We ran PBEsol on HfWSi (P3m1) and found that its bulk modulus B is 165 GPa.